gaseous OCH3, name: methoxy radical | binary-encounter-Bethe (BEB) theory on G0W0 levels//ωB97X-D3(BJ) (remark: not checked against measurements) | total ionisation cross section σ_ion for 12 eV electrons 0.0440 Å² | total ionisation cross section σ_ion for 15 eV electrons 0.306 Å² | total ionisation cross section σ_ion for 20 eV electrons 1.16 Å² | total ionisation cross section σ_ion for 30 eV electrons 2.66 Å² | total ionisation cross section σ_ion for 50 eV electrons 4.09 Å² | total ionisation cross section σ_ion for 70 eV electrons 4.53 Å²
oxygen interstitial (O_i) in a-In-Ga-Zn-O with In:Ga:Zn = 4:2:3, at a site where it rests at charge 0 as a peroxide ion, with O bonded to In at 2.14 Å, In at 2.25 Å, In at 2.34 Å, and O bonded to In at 2.15 Å | DD-PBE0 (remark: a learned potential made the glass; not checked against measurements, and a related check on crystals missed; one site in one model; includes a lasting rearrangement of the glass) | (0/−2) CTL below the CBM 1.01 eV | (0/−2) CTL above the VBM 2.06 eV
intermediate of the gas-phase oxidative addition Rh(hfac)(CO) + HCl → RhH(hfac)Cl(CO), singlet, with both the old and the new bonds; hfac: hexafluoroacetylacetonate | PBE0-D3(BJ)//ωB97X-D3(BJ) (remark: not checked against measurements) | enthalpy change from the free reactants at 298 K -76.8 kJ mol⁻¹
O-deficient orthorhombic Pca2_1 ZrO2 with uncompensated vacancies on 1.56% of the O sites, Zr32O63 supercell of a (111) film at -2% biaxial strain, uniform switching path through Pbcm with oxygen crossing the cation planes | HSE06 on r²SCAN+rVV10 geometries (remark: not checked against measurements) | switching barrier E_b 137.9 meV per formula unit
P substituting for Si at the tetragonal WSi2(110)/N-terminated TiN(111) coincidence interface, A = 0.71 nm² per solute, coincidence lattice of 4:9 surface meshes, azimuthal rotation 0.2°, TiN strained by 1.2% and 0.4% | r²SCAN (remark: not checked against measurements; an idealized interface, with no sites tried inside the TiN) | E_seg,min (from a substitutional site in bulk WSi2, negative if bound) -0.78 eV
Mg3CdTe4 [P-43m, #215], Sb substitutional on Te (Sb_Te), ordered alloy | DD-RSH-CAM | nearest-neighbour Sb–Te distance, charge state +3 2.83 Å | Δr(Sb) from the lattice site, q = +3 1.58 Å | nearest-neighbour Sb–Te distance, charge state +2 2.83 Å | Δr(Sb) from the lattice site, q = +2 1.10 Å | nearest-neighbour Sb–Mg distance, charge state +1 2.76 Å | Δr(Sb) from the lattice site, q = +1 0.73 Å
amorphous oxide of In and Ga in the atomic ratio 2:1, In atom (bonded to 7 O at 2.10 to 2.43 Å), sample 4, generated by quenching, no defect introduced | r²SCAN with semicore states (remark: such values missed their lab check, which had only other elements; a learned potential made the glass; the sign means little, as η is near 1) | ¹¹⁵In quadrupole coupling C_Q (eQV_zz/h) 227 MHz
AlN(10-10) with 1 ML NH2 atop surface Al and 1 ML H atop surface N (one per site), band of the antisymmetric Al-N stretch of NH bonded to three Al (9 modes per cell), 0.9 nm² surface cell | r²SCAN+rVV10 (remark: not checked against measurements) | IR intensity per cell from the dynamic dipole normal to the surface 2.8 km/mol
gas-phase dissociation CoCp(chd) → Co(chd) + Cp, chd: 1,3-cyclohexadiene | r²SCAN-D4//ωB97X-D3(BJ) (remark: not checked against measurements; the double hybrid and the other functionals disagree; a ground state's spin is unsure) | bond strength (BDE, 0 K) 4.52 eV
[NiCl4(H2O)2]⁻/[NiCl4(H2O)2]²⁻ redox couple in water | ωB97M-V/SMD//B3LYP-D4 with 12 explicit outer waters (remark: the method's mean absolute error on like measurements is 0.19 V; a species may have a lower form) | standard reduction potential vs. SHE 2.40 V
amorphous oxide of In and Zn in the atomic ratio 1:1, Zn atom (bonded to 4 O; 2.94 Å from the defect) at interstitial H (charge -1; as H on metal; nearest metals In at 1.8 Å, In at 2.7 Å, Zn at 2.9 Å, In at 2.9 Å and Zn at 3.5 Å) | HSE06 on r²SCAN geometries (remark: such values missed their lab check; a learned potential made the glass; the structure isn't a minimum in HSE06; usually not the lowest form at this charge) | C_Q (e²qQ/h) of ⁶⁷Zn 24.4 MHz
gas-phase dissociative ionization e⁻ + RhCp(NCMe) → RhCp⁺ + MeCN + 2 e⁻, NCMe: acetonitrile | PBE0-D3(BJ)//ωB97X-D3(BJ) (remark: not checked against measurements) | thermochemical onset at 0 K 8.13 eV
hydroxylated monoclinic HfO2(-111), with 2.3 terminal OH and 2.3 bridging OH per nm², reaction O-H* + SiH3Cl → O-SiH3* + HCl (first ligand exchange), cell area 1.31 nm² | r²SCAN+rVV10 (remark: not checked against measurements) | ΔE_ads of the pre-reaction complex (negative when bound) -1.47 eV | E(separated products) − E(separated reactants) at the best site found -0.44 eV
reaction AlCl3* → AlCl2* + Cl* on Al-terminated γ-TiAl(110) precovered with 17.5 Al per nm², supercell area of 1.37 nm² | optB88-vdW//rev-vdW-DF2 (remark: the same calculation in rev-vdW-DF2 missed its lab check on clean surfaces' barriers) | activation barrier relative to the adsorbed reactant 0.27 eV | transition-state energy referenced to the vapor-phase reactant -1.31 eV | TS energy shift, covered minus clean surface, gas-referenced 0.46 eV
organosilicate glass (SiCOH) with one methyl group to three Si (modelled as Si30C10O55H30), reaction Si-O + HBr → Si-Br + H-O of one molecule with one Si-O bond, at one 1.65 Å bond picked for a low transition state, with the attacked Si bonded to 3 O and 1 C, and the leaving O to 2 Si at an angle of 122° to the bond | PBE0-D3(BJ) on r²SCAN+rVV10 geometries (remark: barely checked against measurements; the glass is a bond-switching model; probably about 0.2 eV too low, to judge by coupled cluster on molecules) | reaction barrier measured from the free molecule and the empty glass 0.71 eV | E_TS − E(lowest state of the molecule beside the bond) 1.19 eV
an O dangling bond (backed by one Si) near the interface of SiO2 on Si(111), 4.2 Å into the amorphous SiO2 from interface 1 | TASK (remark: one site in one model; one charge is only metastable; the defect moves or rebonds away from this site; a nearby site is lower; a lower state of another sort isn't counted; its rebonding leaves an atom further out short of a bond; the same calculation in HSE06 missed its lab check) | defect level (0/-1) above E_V of silicon 1.99 eV
gaseous P(OMe), name: methoxophosphorus | G0W0@ωB97X-D3(BJ)//ωB97X-D3(BJ) (remark: not checked against measurements) | E_B of occupied level 7 (numbered from the HOMO, degenerate levels grouped) 15.3 eV | E_B of occupied level 8 (numbered from the HOMO, degenerate levels grouped) 16.2 eV | E_B of occupied level 9 (numbered from the HOMO, degenerate levels grouped) 16.4 eV | E_B of occupied level 10 (numbered from the HOMO, degenerate levels grouped) 18.6 eV | E_B of occupied level 11 (numbered from the HOMO, degenerate levels grouped) 19.3 eV | E_B of occupied level 12 (numbered from the HOMO, degenerate levels grouped) 23.5 eV
β-gallium oxide [C2/m, #12], defect pair of a Si substitutional on Ga and a C substitutional on O (Si_Ga–C_O), charge 0, spin 1/2, on the Ga site with 4 O at a mean 1.84 Å and the O site with 3 Ga at a mean 1.87 Å, about C1 symmetry, nucleus: Si with 3 O at 1.67 to 1.68 Å and 1 C at 1.77 Å, part of the defect, 1.77 Å from the atom with the most spin | PBEsol on HSE06 geometries (remark: the isotropic part lacks core polarization) | ²⁹Si isotropic hf coupling (A_xx + A_yy + A_zz)/3 39.7 MHz | A_dip(²⁹Si) (A∥ = A_iso + 2A_dip) -2.36 MHz
O dangling bond backed by one Hf near the amorphous HfO2/monolayer MoS2 interface, 1.4 Å into the amorphous HfO2 from interface 1, total charge 0, reaction: O-H + H′2 → O-H′ + HH′ | HSE06+D3(BJ) (remark: one path at one site in one model; more than one step, with one saddle converged; not checked against measurements) | TS energy vs. isolated neutral passivated site + H2(g) 1.38 eV
Ir(acac)3(ads) → Ir(acac)2(ads) + acac(ads) on CH3-precovered Ir(211) (5.5 CH3/nm²), 1.82 nm² cell, acac: acetylacetonate | harmonic transition-state theory on RPBE//rev-vdW-DF2 (remark: may be too fast, as any rise to the separated fragments isn't counted; the reactant is unbound in this method, so this means little) | log10 k_fwd (s⁻¹) at 200 °C -17.9 | log10 k_fwd (s⁻¹) at 300 °C -12.5 | log10 k_fwd (s⁻¹) at 400 °C -8.7
chd* → cyclo[CH2CHCHCHCHCH]* + H* on Ru(0001) at a CH2CHCH2 precoverage of 2.9 nm⁻², 1.02 nm² cell, chd: 1,3-cyclohexadiene | harmonic transition-state theory on optB88-vdW//rev-vdW-DF2 (remark: the same calculation in rev-vdW-DF2 missed its lab check on clean surfaces' barriers; may be too fast, as any rise to the separated fragments isn't counted) | log10 k_fwd (s⁻¹) at 200 °C 10.9 | log10 k_fwd (s⁻¹) at 300 °C 11.3 | log10 k_fwd (s⁻¹) at 400 °C 11.6
amorphous SiOC (9 at.% C, no H, modeled as Si42C10O64), reaction Si-C + HBr → Si-Br + H-C of one molecule with one Si-C bond, reaction at Si having 2 Si–O and 2 Si–C bonds, cleaving a representative 1.89 Å bond to C that is 4-fold coordinated by Si at 82°, 112° and 120° to the cleaved bond | rev-vdW-DF2 on r²SCAN+rVV10 geometries (remark: the same calculation in r2SCAN+rVV10 missed its lab check on reaction energies; the glass is a bond-switching model) | reaction energy relative to the gas-phase molecule and the pristine glass (negative = exothermic) 1.36 eV
thermal ALD cycle Pt(CH3)2(CO)2/purge/O2/purge/NH3/purge for Pt growth on Pt(111), doses: 10 Pa for 2 s then 100 Pa for 10 s then 100 Pa for 10 s, with 5 s purges | a mean-field microkinetic model on RPBE//rev-vdW-DF2 (worse than guessing on published processes) (remark: this model missed its lab check; the model has no sink for the precursor's carbon, so any that stays limits growth; saturation is unsure, as dense layers rebuild the surface) | ALD window lower temperature limit, 50–400 °C scan 350 °C
transition state for the protolysis reaction Zn(C2H5)2 + (CH3)3CNH2 → Zn((CH3)3CNH)(C2H5) + C2H6 in the gas phase, singlet pathway | ωB97X-D3(BJ) | magnitude of the imaginary vibrational frequency 1612 1/cm | length of the extra zinc-hydrogen bond connecting the two reaction partners 1.87 Å | MBO(Zn–H) for the additional bond between reactants 1 and 2 0.14 | Hirshfeld charge of the first reactant fragment 0.03 e
clean Mo(110), band of the C-O stretch of O bonded to C and three Mo (one mode per cell) at the reacting site after the step W(CO)6 → W(CO)5* + CO*, 1.1 nm² surface cell | r²SCAN+rVV10 (remark: the product may have lower forms) | mean length of the bonds involved in the stretch 1.348 Å | Cartesian force constant of the bonded pair projected onto the bond axis 23.8 eV/Å²
corundum (alumina), defect pair of a Mg substitutional on Al and a F substitutional on O (Mg_Al–F_O), charge -1, spin 1/2, about C1 symmetry, nucleus: F with 1 Al at 1.73 Å and 1 Mg at 1.94 Å, part of the defect, 2.62 Å from the atom with the most spin | r²SCAN on HSE06 geometries (remark: this charge is never the stable one; in a test radical the isotropic part was over 25% off the all-electron value) | ¹⁹F isotropic hfc constant 1706 MHz | anisotropic ¹⁹F hyperfine constant b (A∥ = a + 2b) 141 MHz
(101) surface of α-cristobalite SiO2 with a single-silanol density of 4.9 nm⁻², etch step (*O)HfF3 + HF(g) + H2O(g) → *OH + HfF4(g) + H2O(g) (HF breaking the last Hf-O back bond, with H2O as the proton's relay; once the site has reacted with 2 HF; Hf in place of the reacting Si atom; the site also has a dative bond to *OH), cell area 1.63 nm² | RPBE//r²SCAN+rVV10 (remark: r2SCAN+rVV10 missed its lab check on barriers; a barrierless path may exist; a higher saddle may lie on the way; the reference surface relaxed to a lower form; the saddle covers only a later part of the step; the saddle covers only part of the step) | transition-state energy relative to the adsorbed products 0.83 eV
AlN (space group P63mc) with 1.39% S occupancy of the N sites (6.7×10²⁰ S atoms per cm³), neutral dopants in periodic images, cell of undoped host at r2SCAN, C_s, no SOC | LAK on r²SCAN geometries (remark: not checked against measurements) | zone-folding-corrected conduction-band group velocity relative to the undoped band's, at the Fermi level that one electron per dopant would give 0.93 | unfolded CB spectral weight at E_F assuming 1 e⁻ per dopant 85 % | S contribution to the conduction band at the energy reached by filling it with one electron per dopant 1.6 % | contribution of the replaced host atom to the conduction band before doping, at the Fermi level for one electron per dopant 0.7 %
Si3H8* → SiH3SiHSiH3* + H* on the Si-terminated NiSi2(111) surface with 7.8 CO/nm² preadsorbed, supercell area of 1.15 nm² | harmonic transition-state theory on optB88-vdW//rev-vdW-DF2 (remark: the same calculation in rev-vdW-DF2 missed its lab check on clean surfaces' barriers; the layer has a lower arrangement that the search missed; counts from the reactant's rearranged layer; the top may be too high, as its layer is in a higher form than the reactant's; the layer is metastable) | log10 of the unblocked reaction probability per gas-surface encounter at 300 °C (no blocking by the layer) -3.1
an O vacancy near the interface of amorphous Al2O3 on monolayer MoS2, 4.4 Å into the amorphous Al2O3 from interface 1, at a site bonded to 3 Al, Fermi level at the VBM of monolayer MoS2, against O2 molecules | HISS (remark: one site in one model; not converged with the cell's size; not checked against measurements) | formation energy of the defect with charge q = +1 4.39 eV | formation energy of the defect with charge q = 0 7.08 eV
Sb substituting for the C atom at a dangling-bond site (three Si back bonds) near the interface between SiO2 and the polar faces of 4H-SiC, depth 1.0 Å in the 4H-SiC, SiO2 on C-face (000-1), interface 2 | HISS (remark: one site in one model; its depth differs with its charge; not checked against measurements) | passivation reaction energy (negative if exothermic) exchanging atoms with rhombohedral Sb and graphite (Fermi level at mid-gap of 4H-SiC) 1.76 eV
ZrSiO4 (zirconium silicate) [I41/amd, #141], K interstitial migration, path: the lowest for long-range travel along one line, charge +1 | r²SCAN (remark: not checked against measurements) | migration energy ΔE_m 0.05 eV | ΔV_m (> 0 if the migration barrier rises under compression) 0.7 Å³ | ∂E_m/∂ε_biax in the (001) plane, tensile strain positive -19 meV/% | strain derivative of the migration barrier for uniaxial stress along [100] (tensile strain positive) -9 meV/%